First-principles data

gaseous IrCp(vtms)(CO), name: carbonyl(cyclopentadienyl)(vinyltrimethylsilane)iridium by ωB97X-D3(BJ) => Hirshfeld charge q(Ir) 0.14 e, cyclopentadienyl Hirshfeld charge q(Cp) 0.04 e, Hirshfeld charge on the vinyltrimethylsilane ligand -0.13 e, Hirshfeld charge on the CO ligand -0.05 e